r2SCAN run on Ac2Ge2O7 (P21/c) finished: total magnetic moment per atom = 0.00 μB per atom
r2SCAN run on Fe₆MnGe₂ (P3̄m1), (101̄1) surface plane finished: γ_surf = 2.02 J m⁻²
DD-r2SCANH with spin-orbit coupling run on Ca₃SrSb₄S₈F₄ (P1) finished: computed band gap = 1.95 eV
r2SCAN+rVV10 run on Rb₃KLi₂Y₂O₂F₁₀ (C2/c) finished: average volume per atom = 15.9 Å^3/atom
optB88-vdW run on cubic perovskite BiRbO₃ (Pm3̄m) finished: density = 7.11 g/cm^3, energy relative to competing phases = 67 meV atom⁻¹, D(EF) = 0.60 per eV per atom
r2SCAN run on Sc₂O₂S (scandium oxysulphide) (P6₃/mmc), (0001) surface plane finished: γ_surf = 0.98 J m⁻²
r2SCAN run on ThBiEr₂O₄ (P4/mmm) finished: average volume per atom = 17.8 Å^3/atom
r2SCAN+rVV10 run on SnAg₃Ge₃SiP₆ (Cm), (010) surface plane finished: γ_surf = 1.07 J m⁻²
r2SCAN run on KLaW₂O₈ (potassium lanthanum double tungstate) (I4̄) finished: ε∞ = 3.56, lowest optical phonon frequency at Γ = 72 cm^-1, maximum zone-center phonon frequency with LO-TO splitting = 935 cm^-1
r2SCAN run on Cs₅TlSc₂B₄O₁₂ (P1) finished: average volume per atom = 19.4 Å^3/atom
HSE06, with r2SCAN's spin-orbit correction run on PbTl₆Br₈ (R3̄) finished: computed bandgap of the photodiode absorber = 3.14 eV
r2SCAN+U run on MnNd₂BaO₅ (I4/mcm) finished: bulk modulus K = 121 GPa